Simulation summary

r2SCAN predicts that the (130) facet of Sc4O5 (I4/m) has a workfunction of 2.22 eV.
r2SCAN gives Co4AlB4 (Immm) a density ρ of 6.74 g/cm³, an energy relative to competing phases of 58 meV per atom, an E_coh per atom of 5.50 eV/atom and a DOS at EF of 0.35 per eV per atom.
r2SCAN+U gives the (01-2) facet of trivanadium pentoxide (P-1) a CO adsorption energy at a metal or metalloid cation site of -0.75 eV.
r2SCAN gives Sr3Sc4O9 (R3) an energy relative to competing phases of 27 meV per atom and an E_coh per atom of 6.48 eV/atom.